With r²SCAN+rVV10, we obtain for the ligand transfer F* + GaCl3 → Cl* + GaFCl2, which hands Cl to a top Zr atom (originally bonded to 6 F) on β-phase ZrF4(-111) (in-plane supercell area: 1.80 nm2) a length of the new Cl-Zr bond in the product of 2.33 Å.